First-principles data

HfTiGe2O8 (space group I-4) (+0.8% biaxial strain in the (001) plane) was studied in DFT (r2SCAN), where its strain normal to the (001) plane equals -0.711 %.
Within DFT (r2SCAN), Hf₅RhRu₄ (space group No. 123) (-2% biaxial strain in the (001) plane) is found to have a strain normal to the (001) plane of 1.714 %.
Within DFT (r2SCAN), Pd₇Al (space group No. 139) (+0.8% biaxial strain in the (001) plane) is found to have a strain normal to the (001) plane of -1.193 %.
chalcopyrite ZnSnAs₂ (space group No. 122) (-0.75% biaxial strain in the (001) plane) was studied in hybrid DFT (HSE06), where its strain normal to the (001) plane equals 0.739 %.
Within DFT (r2SCAN), NbGe2 (space group I4/mmm) (-0.75% biaxial strain in the (001) plane) is found to have a strain normal to the (001) plane of 0.327 %.
Within DFT-PBEsol, FeRh₃Al₂ (space group No. 123) (-0.8% biaxial strain in the (001) plane) is found to have a strain normal to the (001) plane of 0.896 %.
Cr₂B (space group No. 140) (+1% biaxial strain in the (001) plane) was studied in DFT (r2SCAN), where its strain normal to the (001) plane equals -0.759 %.
Within DFT (r2SCAN), SrZrSb (space group No. 139) (+1.2% biaxial strain in the (001) plane) is found to have a strain normal to the (001) plane of -1.016 %.